DFT results

At the PET-MAD (a learned potential) level, Si hopping along Si³⁺-O-Ge(for Si⁴⁺) at a Si(110)/SiO2 interface, model A (across 1: Si-O-Si 125°) at -6.0% strain shows a formation energy with respect to the atom in crystalline silicon of 2.64 eV and an energy after the jump minus energy before of 0.522 eV.
At the PET-MAD (a learned potential) level, P hopping along Si²⁺-O-Si³⁺ at a Si(001)/SiO2 interface, model B (across 24: Si-O-Si 152°) shows a formation energy with respect to the atom in crystalline silicon of 3.62 eV, an energy after the jump minus energy before of 0.241 eV and an Em of 0.685 eV.
At the PET-MAD (a learned potential) level, a Σ13(510) grain boundary in Mo with S in hole 1 and O in hole 2 shows a mean segregation energy ΔE_seg per point defect of -2.61 eV and an excess volume of 0.688 Å.
According to r²SCAN (our DFT code, on a learned potential's structure, coarse mesh), the Ru grain boundary on (11-24) with interstitial hole 2 occupied by C has a mean segregation energy ΔE_seg per point defect of -1.26 eV.
At the PET-MAD (a learned potential) level, the Si diffusion step in model E of non-crystalline SiO2 subjected to +1.5% strain (O-Si⁴⁺-O route around site 25, Si-O-Si bridges at 120° and 124°) shows an energy after the jump minus energy before of 0.295 eV and an Em of 1.52 eV.
According to r²SCAN (VASP, relaxed), B substituting for Si in plane 3 (site 1, 4 Si neighbors) at the a-Ti0.33Si0.67/Si interface, sample 4 has a segregation energy with respect to a bulk site of -0.352 eV, a ΦBn shift of 0.696 eV and a V_doped − V_undoped of -9.75 Å3.
According to HSE06 + spin-orbit coupling, As for Si in plane 2 (site 4, with 1 Ti and 4 Si as neighbours) at a contact of amorphous Ti0.62Si0.38 on Si, sample 2 has a segregation energy with respect to a bulk site of -0.432 eV and a ΦBn shift of 0.00935 eV.
According to r2SCAN meta-GGA, a Σ5(310) Co GB with C_i at site 1 has a mean segregation energy ΔE_seg per point defect of -0.904 eV, a grain boundary energy (GBE) of 0.621 J/m^2 and a specific resistance γR of 0.8702 fΩ m².
According to OrbMol (a learned potential, on PBE0 structures), HF(H3SiO)Si–OH has a Si–O bond strength of 5.862 eV and a ΔE for the reaction with one F atom of -0.964 eV.
According to HSE06 + spin-orbit coupling, an amorphous Ti0.50Si0.50 contact on Si (wide sample 8) with Se in place of the Si atom at site 3 in the film (adjacent to 6 Ti and 1 Si) has a segregation energy with respect to a bulk site of -2.96 eV and a ΦBn shift of 0.00595 eV.
At the PET-MAD (a learned potential, unrelaxed) level, the Si0.5Ge0.5/amorphous Ti0.50(Si,Ge)0.50 interface (sample 9) with Ga in place of Si at site 1 of layer 2 (neighboring atoms: 2 Ge and 2 Si) shows a segregation energy with respect to a bulk site of -0.213 eV.
According to LDA (VASP, on a learned potential's structure, mesh ang: 48), the W Σ13(510) GB with two B interstitials (sites 1 and 3) has a mean segregation energy ΔE_seg per point defect of -3.27 eV.
At the PET-MAD (a learned potential, grain ang: 20, relaxed ang: 12) level, the Ru (11-21) grain boundary shows a grain boundary energy (GBE) of 0.668 J/m^2 and an excess volume of 0.0371 Å.
At the r2SCAN meta-GGA level, the S-doped Ru (11-23) GB (substitutional, tight site) shows a mean segregation energy ΔE_seg per point defect of -2.57 eV, a grain boundary energy (GBE) of 0.377 J/m^2, an excess volume of 0.661 Å and a specific resistance γR of 0.9695 fΩ m².
According to r²SCAN (VASP, relaxed), substitutional Se on Si site 4 (4 Ti, 1 Ge and 2 Si neighbors) in plane 1 of the amorphous Ti0.50(Si,Ge)0.50/Si0.5Ge0.5 interface (sample 2) has a segregation energy with respect to a bulk site of -1.65 eV, a ΦBn shift of -0.0572 eV and a V_doped − V_undoped of 15.3 Å3.
At the LDA (CP2K, on a learned potential's structure, mesh ang: 20, transmission mesh ang: 65) level, a Σ5(310) Cu grain boundary with C at both interstitial site 1 and the loose substitutional site (2-fold supercell) shows a specific resistance γR of 0.6351 fΩ m².
At the PET-MAD (a learned potential) level, O/Y(0001) shows an oxygen adsorption energy (θ = 1/4 ML) of -7.25 eV, an O adsorption energy (θ = 1/4 → 1/2 ML) of -7.14 eV, an oxygen adsorption energy for the coverage step from 1/2 to 1 ML of -7.31 eV and a frequency of the oxygen vibration normal to the surface at 1/4 ML coverage of 357 cm^-1.
According to r2SCAN meta-GGA, a Σ11(113) GB in Rh with substitutional P at the compressed site has a mean segregation energy ΔE_seg per point defect of -0.895 eV, a grain boundary energy (GBE) of -0.693 J/m^2, an excess volume of 1.12 Å and a specific resistance γR of 0.5851 fΩ m².
According to PET-MAD (a learned potential), a Σ3(111) grain boundary in Ir with H in hole 2 and H in hole 3 has a mean segregation energy ΔE_seg per point defect of -0.356 eV, a grain boundary energy (GBE) of -1.71 J/m^2 and an excess volume of 2.25 Å.
At the r2SCAN meta-GGA level, Sn for Si in plane 1 (site 2, with 2 Ti and 2 Si as neighbours) at a contact of amorphous Ti0.50Si0.50 on Si, sample 10 shows a V_doped − V_undoped of 5.99 Å3, a post-dopant-removal residual energy of 0.00053 eV and a magnitude of the residual volume change after removing the dopant of 0.13 Å3.
At the PET-MAD (a learned potential) level, a Σ17(334) grain boundary in Mo with S in hole 3 shows a mean segregation energy ΔE_seg per point defect of -2.48 eV and an excess volume of 0.484 Å.
According to HSE06 hybrid DFT, B hopping along Sn(for Si⁰)-Ge(for Si³⁺)-O at a Si(110)/SiO2 interface, model A (entry 1: Si-Si 2.33 Å, Si-O-Si 125°) (remark: the structure didn't stay intact) has an energy after the jump minus energy before of -1.66 eV and an Em of 0.875 eV.
At the r2SCAN meta-GGA level, the Al-on-Si defect in atomic layer 4 (site 8, next to 4 Si atoms) of the Si/amorphous Ti0.50Si0.50 junction, wide sample 7 shows a V_doped − V_undoped of 2.28 Å3, a post-dopant-removal residual energy of 0.00073 eV and a magnitude of the residual volume change after removing the dopant of 0.24 Å3.
At the PET-MAD (a learned potential) level, germanium migrating along Si⁰-Si²⁺-O (entry 12, with 2.34 Å Si-Si bond and 138° Si-O-Si angle) at the model B interface between (001) silicon and SiO2 at a strain of -5.0% shows a formation energy with respect to the atom in crystalline silicon of 3.18 eV and an energy after the jump minus energy before of 0.297 eV.